formula & symmetry & system & theory & remark & substitutional energy [eV] \\
\hline
Sr$_6$TaO$_8$ & Fm$\bar{3}$m, No. 225 & Ca substituting for Sr, site fraction 1/12 & r2SCAN+SOC & doubtful: it includes the strain energy of another functional's geometry & -0.14 \\